First-principles data

Si-O bond breaking by H2O, with assistance from NH₃, in the water-solvated Si(OH)₂F-OSiH₃ cluster model of SiO₂, plus 3 explicit H2O, etchant conc. 1 M, proceeding associatively / PBE0-D3(BJ)/SMD//B3LYP-D4 (remark: this method missed its lab check) / Δ‡G at 25 °C (greatest increase from the reactants or any preceding local minimum): 42.7 kJ/mol / decadic logarithm of the Eyring–Polanyi rate per bond in s⁻¹ at 25 °C with etchant at 1 mol dm⁻³: 5.3
the reaction SiH2OH* → SiHOH* + H* on Mo(321) / r2SCAN+rVV10//rev-vdW-DF2 (remark: the same calculation in rev-vdW-DF2 missed its lab check) / reaction barrier measured from the adsorbed reactant: 0.07 eV
interstitial Be in amorphous Si₃N₄, net charge 0, mean of per-cell minimum-energy sites / r2SCAN+rVV10 on r2SCAN geometries (remark: not checked against measurements; a learned potential made the glass; the guest binds to a flaw of the glass in some cells) / solution energy referenced to bulk Be: -0.60 eV / insertion energy relative to an isolated Be atom: -4.48 eV
pair of neutral Na and Y atoms in vacuum, lowest-energy state found, ratio of the interatomic potential to the unscreened nuclear repulsion / scalar-relativistic r2SCAN (remark: not checked against measurements) / ratio of the interatomic potential to the unscreened nuclear Coulomb repulsion at 0.2 Å: 0.265 / ratio of the interatomic potential to the unscreened nuclear Coulomb repulsion at 0.25 Å: 0.207 / ratio of the interatomic potential to the unscreened nuclear Coulomb repulsion at 0.3 Å: 0.162 / ratio of the interatomic potential to the unscreened nuclear Coulomb repulsion at 0.35 Å: 0.129 / ratio of the interatomic potential to the unscreened nuclear Coulomb repulsion at 0.4 Å: 0.105 / ratio of the interatomic potential to the unscreened nuclear Coulomb repulsion at 0.45 Å: 0.0868
monoclinic ZrO₂ (P2₁/c), point defect Sb_Zr / DD-RSH-CAM / shortest Sb–O separation, defect charge +1: 1.94 Å / off-center distance of the Sb dopant, charge state +1: 0.19 Å / shortest Sb–O separation, defect charge -1: 2.01 Å / off-center distance of the Sb dopant, charge state -1: 0.23 Å
HfI₄/Ir(111), clean surface, 0.98 intact molecules per nm² / rev-vdW-DF2 (remark: partly dissociated, with a bond stretched by over 18%; at best metastable, as a reacted form is lower in r2SCAN+rVV10) / d_min(Hf_ads-Ir_surf): 2.48 Å
ScAg₂ (I4/mmm) / RPBE + Boltzmann transport with electron-phonon scattering (remark: the same calculation in r2SCAN missed its lab check) / ρa(295 K), phonon-limited: 9.66 μΩ cm / electron-phonon resistivity at 295 K along [001]: 9.37 μΩ cm / phonon-limited electrical resistivity at 295 K from the direction-averaged conductivity: 9.56 μΩ cm / electron mean free path λ at 295 K, from the ρλ product and the phonon-limited resistivity: 17.3 nm
Si(100)-(2×1):H,NH₂ (one of each per dimer, NH₂ at the same end of every dimer in a row), band of the symmetric Si-C stretch of CH3 bonded to Si (mixed with the bend of NH bonded to two Si; one mode per cell) at the reacting site after the step N-H* + SiMe3(NMe2) → N-SiMe3* + HNMe2, simulation cell of 1.2 nm² / rev-vdW-DF2 (remark: the product may have lower forms) / mean internuclear distance r of the bonds taking part in the stretch: 1.883 Å